Calculated properties

Task: estimate the HSE06-D3(BJ)//r2SCAN+rVV10 with a ωB97M-V cluster correction result for the reaction Ge-H* + TiCl4 → Ge-Cl* + TiHCl3 (ligand's swap with surface hydrogen) on germanium (100)-(2×1) surface, dimer dangling bonds each saturated by one H (surface supercell of 1.28 nm²) (remark: not checked against measurements).
Answer: binding energy before reaction (negative if bound) -0.60 eV, energy change on going from the separated reactants to the separated products 0.89 eV, reaction energy from separated reactants to adsorbed products, before desorption 0.29 eV and energy of desorption of the gaseous product 0.60 eV